Calculated properties

A (001) slab of MnAlGe (manganese aluminum germanide) [#99] was studied in r2SCAN, where its surface energy equals 1.2 J/m².

Within r2SCAN0, NaSr4GdYAl(BO3)6 [P1] (remark: the magnetic order is undecided) is found to have a largest atomic moment of 6.93 μB, a magnetisation of 0.22 T and a lead of parallel spins over the best other order of 0.0 meV per magnetic atom.

Within r2SCAN, the Li4IrPtGa2(01-12) surface [#160] is found to have a surface energy of 0.9 J/m².

Within r2SCAN, a neutral vacant O site in ordered K0.5Na0.5BTeO5 [#33] (O-rich limit) is found to have a defect formation energy of 2.0 eV.

ordered AgSn0.25Ge0.75PH3I2Br [#1] was studied in HSE06 with spin-orbit coupling where it matters, at 300 K, where its density-of-states mass of the holes in HSE06 equals 0.78 mₑ.

Within r2SCAN, the CdZn2F6(010) surface [#60] is found to have a surface energy of 0.6 J/m².

Within r2SCAN+rVV10, the LaI2Cl(041) surface [#63] is found to have a surface energy of 0.2 J/m².

Mg4Al6O13 [#217] was studied in HSE06, where its calculated least direct gap equals 5.60 eV.